Calculated properties

[RPBE] titanium diffusion along the CSL heterointerface of Rh(111) and Ta-terminated TaN(0001) in the WC structure, 16:13 coincidence cell, rotation angle 13.9°, TaN strained by 1.5% and 1.5% (remark: the same calculation in r2SCAN missed its lab check; an idealized interface): migration barrier of the pair of substitutional Ti and a vacancy on Rh sites (along [-101]) = 1.62 eV, migration barrier of the pair of substitutional Ti and a vacancy on Rh sites (along [1-21]) = 1.62 eV